Simulation summary

monoclinic PuSr₂LiSe₄ in P2/m, no. 10; r²SCAN+rVV10; net moment 0.00 μB/atom
Mg2Ni3Ga in R-3m; DFT (r2SCAN); nearest neighbours (Ni–Ga) 2.38 Å; nearest neighbours (Mg–Ni) 2.79 Å
cubic PrNaTe₂ in Fd3̄m, no. 227; r²SCAN+rVV10; mean Bader charge (Na) 0.86 e; mean Bader charge (Pr) 1.78 e; mean Bader charge (Te) -1.32 e
Rb2K3TeO6 in C2/m; DFT (r2SCAN); mean Bader charge (Rb) 0.83 e; mean Bader charge (K) 0.84 e; mean Bader charge (Te) 3.36 e; mean Bader charge (O) -1.26 e
hexagonal PdScGe in P6̄2m, no. 189; DFT (r2SCAN); plasma frequency 3.71 eV; rms Fermi velocity 3.84 ×10⁵ m/s; resistivity times mean free path 14.8 ×10⁻¹⁶ Ω m²; lowest plasma frequency 3.09 eV; highest plasma frequency 4.72 eV; resistivity times mean free path along best axis 10.4 ×10⁻¹⁶ Ω m²
C13H10I2N2O in C2/c; r²SCAN+rVV10; quadrupole coupling size (N) 4.39 MHz; highest NQR line (N) 3.61 MHz; field gradient Vzz (I) 107 ×10²¹ V/m²; field gradient's asymmetry (I) 0.11; quadrupole coupling size (I) 1775 MHz; highest NQR line (I) 531 MHz
orthorhombic PtIrMo₂ in Pmm2, no. 25; DFT (r2SCAN); interband ε2 (3 eV) 34; interband ε2 (5 eV) 12
tetragonal Ag₂EuSrTe₂F₂ in P4mm, no. 99; r²SCAN shifted to the HSE06 gap; refractive index at long wavelengths 2.37; electronic permittivity 5.61; refractive index at 589 nm 2.54; birefringence at long wavelengths 0.006; birefringence at 589 nm 0.007; onset of direct absorption at 1 per μm 2.70 eV